{"formula": "Sc3NiB7 (scandium nickel boride)", "sg": "Cmcm", "xc": "r2SCAN", "nearest neighbours (B–B) [Å]": 1.75, "nearest neighbours (Ni–B) [Å]": 2.18, "nearest neighbours (Sc–B) [Å]": 2.47}
{"formula": "CrNi3Pt4", "sg": "I4/mmm", "xc": "r2SCAN", "sizes of spin moments (with spin-orbit coupling, Cr) [μB]": 2.99, "sizes of spin moments (with spin-orbit coupling, Pt) [μB]": 0.24, "net spin moment (with spin-orbit coupling) [μB per formula unit]": 0.03}
{"formula": "Rb3ZnB5O10", "sg": "P21/c", "xc": "r2SCAN", "nearest neighbours (B–O) [Å]": 1.34, "nearest neighbours (Zn–O) [Å]": 1.94, "nearest neighbours (Rb–O) [Å]": 2.78}
{"formula": "Ti5NbN6", "sg": "C2/m", "xc": "r2SCAN", "elastic constant (C46) [GPa]": 40.2}
{"formula": "intermetallic LaHfIr2Zn", "sg": "I-4m2", "xc": "r2SCAN", "mean Bader charge (La) [e]": 1.57, "mean Bader charge (Hf) [e]": 1.59, "mean Bader charge (Ir) [e]": -1.63, "mean Bader charge (Zn) [e]": 0.10}
{"formula": "YPt4Al3", "sg": "R-3m", "xc": "r2SCAN", "electrons per atom (filled shells, Y 4d)": 1.9, "band centre from the Fermi level (filled shells, Y 4d) [eV]": -2.39, "electrons per atom (filled shells, Pt 5d)": 9.0, "band centre from the Fermi level (filled shells, Pt 5d) [eV]": -4.00, "electrons per atom (filled shells, Al 3p)": 2.2, "band centre from the Fermi level (filled shells, Al 3p) [eV]": -4.47}
{"formula": "Hf2IrPt5", "sg": "Pbam", "xc": "r2SCAN", "volume [Å³ per atom]": 15.9}
{"formula": "intermetallic Sr2Au5Sn2", "sg": "C2/m", "xc": "r2SCAN", "states at Fermi level with spin-orbit coupling [per eV per atom]": 0.37}